We ran rev-vdW-DF2//r2SCAN+rVV10 on HCl adsorbed on hydroxylated bixbyite In2O3(111), with 3.4 bridging OH per nm² (coverage 0.56 per nm², reacted: split into Cl (on In) and H (on O), 1 Cl-H bond opened) (remark: not checked against measurements; other products may be lower) and found that its reactive adsorption energy E_ads vs. gas-phase adsorbate (more negative = stronger binding) is -1.73 eV.